DFT results

| Crystal | Symmetry | Functional | Remark | net spin moment [μ_B/atom] |
|---|---|---|---|---|
| cubic SrPb3Se4 | Pm-3m | r2SCAN+rVV10 | - | 0.00 |
| triclinic Y2IrO5 | P-1 | DFT-r2SCAN | the magnetic order is undecided | 0.06 |
| trigonal PdSi6 | P3m1 | DFT-r2SCAN | - | 0.00 |
| cubic ScFe3C | Pm-3m | DFT-r2SCAN | the magnetic order is undecided | 0.00 |
| trigonal Mg3Rh2Sb4 | P3m1 | r2SCAN+rVV10 | - | 0.00 |
| tetragonal NaMg6NiO8 | I4/mmm | r2SCAN+U | - | 0.06 |
| Sn4Si | C2/c | DFT-r2SCAN | - | 0.00 |
| PbInTeI | Pmm2 | r2SCAN+rVV10 | - | 0.00 |
| SbBr3Cl6 | P-1 | optB86b-vdW | - | 0.00 |
| monoclinic Ba2Al2Te5 | C2/c | DFT-r2SCAN | - | 0.00 |
| orthorhombic NbCo2CdP3 | Pmm2 | r2SCAN+rVV10 | - | 0.00 |
| orthorhombic MnScN2 | Pmmn | DFT-r2SCAN | - | 0.00 |
| triclinic GdZrO4 | P1 | DFT-r2SCAN | the magnetic order is undecided | 0.00 |
| orthorhombic SnSiO4 | Pbcn | DFT-r2SCAN | - | 0.00 |
| tetragonal Sc4TiN4 | I4/m | DFT-r2SCAN | - | 0.00 |
| Tl2MoSe4 | I-42m | DFT-r2SCAN | - | 0.00 |